First-principles data

1. Pd2Te in P63/mmc: r²SCAN density of states within about 0.2 eV of the Fermi energy 0.593 states/eV per atom, Drude ħω_p (rms average over x, y and z) 6.125 eV, free-carrier plasma energy in the ab plane 5.936 eV, free-carrier plasma energy in the c direction 6.487 eV, orientationally averaged ρλ figure of merit 9.500 10⁻¹⁶ Ω m², ρ_0λ within the basal plane 10.32 10⁻¹⁶ Ω m²
2. MoVN in P3m1, on the lattice of TiVN: r²SCAN density of states within about 0.2 eV of the Fermi energy 0.741 states/eV per atom, ⟨v_F⟩ 4.836 10⁵ m/s, Drude ħω_p (rms average over x, y and z) 6.760 eV, free-carrier plasma energy in the ab plane 6.566 eV, free-carrier plasma energy in the c direction 7.131 eV, orientationally averaged ρλ figure of merit 5.757 10⁻¹⁶ Ω m²
3. L10 TaIr, +1.5% uniaxial strain along [100], other dimensions held: PBEsol+SOC density of states within about 0.2 eV of the Fermi energy 0.776 states/eV per atom, ⟨v_F⟩ 5.935 10⁵ m/s
4. CaCuF6 in R-3: r²SCAN (remark: doubtful: the average over energy may be far from the value at the Fermi level itself, and can even change the other way) density of states within about 0.2 eV of the Fermi energy 0.647 states/eV per atom
5. Ti2NbMoN4 in P-6m2: r²SCAN density of states within about 0.2 eV of the Fermi energy 0.611 states/eV per atom
6. Ta8Al in I4/mmm, -1% biaxial strain in the (001) plane: HSE06 density of states within about 0.2 eV of the Fermi energy 0.709 states/eV per atom, strain energy per atom 2.678 meV/atom, mean in-plane stress (negative in compression) -2.438 GPa
7. TiTa2Mo3 in Cmm2: WC density of states within about 0.2 eV of the Fermi energy 1.023 states/eV per atom
8. Ir2MnGa in P4/mmm, on the lattice of Ir2ZnGa: r²SCAN density of states within about 0.2 eV of the Fermi energy 0.522 states/eV per atom, ⟨v_F⟩ 3.773 10⁵ m/s, spin polarization near the Fermi level 78.46 %, largest single-site spin moment (m_max) 3.862 μ_B
9. RhPt in P4/nmm: WC density of states within about 0.2 eV of the Fermi energy 1.673 states/eV per atom, ⟨v_F⟩ 3.402 10⁵ m/s
10. MoPt2Au2 in P-3m1, +2% uniaxial strain along [1-100]: HSE06 density of states within about 0.2 eV of the Fermi energy 0.571 states/eV per atom, strain energy per atom 3.621 meV/atom, uniaxial normal stress (compression negative) 1.860 GPa
11. HfZr2RuN4 in I4/mmm: HSE06 density of states within about 0.2 eV of the Fermi energy 0.383 states/eV per atom
12. MgRuIrAl in F-43m: TM density of states within about 0.2 eV of the Fermi energy 0.840 states/eV per atom, ⟨v_F⟩ 5.190 10⁵ m/s
13. InCuSe2 in R-3m: LDA density of states within about 0.2 eV of the Fermi energy 0.112 states/eV per atom
14. Pt5Pd in Cmmm, +1.5% shear strain between [001] and [100]: r²SCAN density of states within about 0.2 eV of the Fermi energy 1.708 states/eV per atom, strain energy per atom 0.716 meV/atom, τ_shear 1.036 GPa
15. AuAg2Zn in I-4m2: LAK density of states within about 0.2 eV of the Fermi energy 0.278 states/eV per atom, ⟨v_F⟩ 13.40 10⁵ m/s
16. MgTiRu2 in P4/mmm, on the lattice of MgVRu2: WC density of states within about 0.2 eV of the Fermi energy 0.946 states/eV per atom, ⟨v_F⟩ 3.882 10⁵ m/s